Simulation summary

With r²SCAN ΔSCF on r²SCAN+rVV10 geometries, we obtain for a surface Al atom (bonded to F and 4 O, and to O of the adsorbate; 1.8 Å below the adsorbate-free surface's top heavy atom) beside intact adsorbed MeOH on amorphous Al$_{2}$O$_{3}$ surface with F at an areal density of 7.2 atoms/nm² (coverage 0.90 per nm²) (remark: its lab check passed, but had no case like this; one small patch, and a learned potential made the glass; the surface is metastable, as it has a lower form) an aluminum 2p3/2 core-electron binding energy shift (ΔCEBE) from the same level in the substrate of 0.74 eV, an initial-state contribution to the Al 2p3/2 core-level shift relative to the substrate peak of 0.53 eV and a final-state contribution to the Al 2p3/2 core-level shift relative to the substrate peak of 0.21 eV.